{"compound": "InGaTeSe", "space_group": "Ima2", "system": "-1% uniaxial strain along [100]", "method": "MACE-MPA-0 (machine-learned potential)", "cell volume per atom [Å³/atom]": 29.4}
{"compound": "HgSbSe2", "space_group": "P3m1", "method": "DFT-PBE", "cell volume per atom [Å³/atom]": 35.2}
{"compound": "MgZnCl4", "space_group": "P-4m2", "method": "rev-vdW-DF2", "cell volume per atom [Å³/atom]": 24.9}
{"compound": "GaAlAs2", "space_group": "P3m1", "system": "+1.5% biaxial strain in the (0001) plane", "method": "DFT-PBEsol", "cell volume per atom [Å³/atom]": 23.5}